Computed values

At the HSE06-D3(BJ) on r2SCAN+rVV10 geometries level, bilayer MoSSe with the S–S interface (Se–Mo–S/S–Mo–Se) and AbA BcB stacking (under a vertical pressure of 8 GPa, sites lettered from the bottom, anions in capitals) (remark: not checked against measurements) shows a potential step ΔV (upper minus lower vacuum) of -149.6 mV. At the HSE06-D3(BJ) on r2SCAN+rVV10 geometries level, a vertically stacked bilayer of ZrSSe over SnS2 (ZrSSe ordered Se-Zr-S from below) at the midway point between AbC AbC and AbC BcA stacking (sites lettered from the bottom, anions in capitals, strained to a common lattice) (remark: not checked against measurements) shows a potential step ΔV (upper minus lower vacuum) of 38.0 mV. According to optB86b-vdW, the HfSSe-on-HfSe2 bilayer, AbC AbC stacked, with the HfSSe layer ordered S-Hf-Se upward (sites lettered from the bottom, anions in capitals, strained to a common lattice) (remark: not checked against measurements) has a potential step ΔV (upper minus lower vacuum) of 1.5 mV, an interlayer C-mode frequency (rigid-layer approximation) of 15.1 cm⁻¹ and a rigid-layer LBM frequency of 29.0 cm⁻¹. According to HSE06-D3(BJ) on r2SCAN+rVV10 geometries, a 6-layer stack of WS2 in AbA CaC AbA BcB CaC AbA stacking (sites lettered from the bottom, anions in capitals) (remark: not checked against measurements) has a potential step ΔV (upper minus lower vacuum) of -148.4 mV and a vertical 2D polarization (up is positive) of -1.314 pC/m. At the HSE06-D3(BJ) on r2SCAN+rVV10 geometries level, a bilayer of MoSiGeN4 (N-Si-N-Mo-N-Ge-N from the bottom) on WSi2N4 midway between AbBcBbA BcCaCcB and AbBcBbA CaAbAaC stacking (sites lettered from the bottom, anions in capitals, strained to a common lattice) (remark: not checked against measurements) shows a potential step ΔV (upper minus lower vacuum) of -584.3 mV. At the rev-vdW-DF2 level, a parallel bilayer of CdCl2 on GaSe in AbbA AbC stacking (sites lettered from the bottom, anions in capitals, strained to a common lattice) (remark: not checked against measurements) shows a potential step ΔV (upper minus lower vacuum) of 4.7 mV. At the HSE06-D3(BJ) on r2SCAN+rVV10 geometries level, a bilayer of HfSSe (S-Hf-Se from the bottom) in AbC CbA stacking (sites lettered from the bottom, anions in capitals) (remark: not checked against measurements) shows a potential step ΔV (upper minus lower vacuum) of -92.7 mV. According to rev-vdW-DF2, a bilayer of GaSe-type Ga2SSe (S-Ga-Ga-Se from the bottom) on GaSe in AbbA AccA stacking (sites lettered from the bottom, anions in capitals, strained to a common lattice) (remark: not checked against measurements) has a potential step ΔV (upper minus lower vacuum) of 279.7 mV. According to HSE06-D3(BJ) on r2SCAN+rVV10 geometries, a bilayer of α-In2Se3-type Al2Te3 (fourfold side down) midway between AbBcA BaAcB and AbBcA CbBaC stacking (sites lettered from the bottom, anions in capitals) (remark: not checked against measurements; rough, as the gap is nearly or fully closed) has a potential step ΔV (upper minus lower vacuum) of -2828.1 mV. According to HSE06-D3(BJ) on r2SCAN+rVV10 geometries, a bilayer of H-WSTe (S-W-Te from the bottom) in AbA CaC stacking (sites lettered from the bottom, anions in capitals) (remark: not checked against measurements) has a potential step ΔV (upper minus lower vacuum) of 2923.4 mV. At the HSE06-D3(BJ) on r2SCAN+rVV10 geometries level, a parallel bilayer of CdI2-type ZnBr2 on ZrS2 in AbC CaB stacking (sites lettered from the bottom, anions in capitals, strained to a common lattice) (remark: not checked against measurements) shows a potential step ΔV (upper minus lower vacuum) of 69.5 mV. At the optB86b-vdW level, a two-layer stack of CdCl2 atop ZrSe2 in antiparallel AbC CbA order (sites lettered from the bottom, anions in capitals, strained to a common lattice) (remark: not checked against measurements) shows a potential step ΔV (upper minus lower vacuum) of 90.9 mV. At the optB86b-vdW level, a bilayer of GaSe-type Ga2SeTe (Te-Ga-Ga-Se from the bottom) on SnSe2 in AbC BaaB stacking (sites lettered from the bottom, anions in capitals, strained to a common lattice) (remark: not checked against measurements; rough, as the gap is nearly or fully closed) shows a potential step ΔV (upper minus lower vacuum) of 81.0 mV, an interlayer C-mode frequency (rigid-layer approximation) of 13.3 cm⁻¹ and a rigid-layer LBM frequency of 24.1 cm⁻¹. According to rev-vdW-DF2, a bilayer of α-In2Se3-type Ga2Te3 (fourfold side down) in AbBcA BaAcB stacking (sites lettered from the bottom, anions in capitals) (remark: not checked against measurements; rough, as the gap is nearly or fully closed; a layer's own planes slip at some shifts, so it may keep its form only by symmetry) has a potential step ΔV (upper minus lower vacuum) of -838.6 mV, an interlayer C-mode frequency (rigid-layer approximation) of 11.5 cm⁻¹ and a rigid-layer LBM frequency of 19.9 cm⁻¹. At the rev-vdW-DF2 level, a bilayer of α-In2Se3-type In2Te3 (fourfold side down) in AbBcA AbBcA stacking (sites lettered from the bottom, anions in capitals) (remark: not checked against measurements; rough, as the gap is nearly or fully closed; a layer's own planes slip at some shifts, so it may keep its form only by symmetry) shows a potential step ΔV (upper minus lower vacuum) of -1358.5 mV. At the HSE06-D3(BJ) on r2SCAN+rVV10 geometries level, a bilayer of H-MoSTe (S-Mo-Te from the bottom) in AbA AbA stacking (sites lettered from the bottom, anions in capitals) (remark: not checked against measurements; rough, as the gap is nearly or fully closed) shows a potential step ΔV (upper minus lower vacuum) of 3027.6 mV.